Simulation summary

N_O in a-InGaZnO$_{4}$ (cooling rate 270 K/ps), charge +1, as N bonded to an O, with O bonded to Ga at 1.89 Å, Ga at 2.20 Å, and N bonded to Zn at 1.94 Å, Zn at 1.97 Å, Zn at 2.03 Å | r²SCAN (remark: a learned potential made the glass) | r(O–N): 1.540 angstrom | harmonic frequency of the defect's highest localized mode with the host clamped: 758 cm^-1 | Bader charge q$_{Bader}$ of that O: -0.92 e | Bader charge q$_{Bader}$ of that N: -0.89 e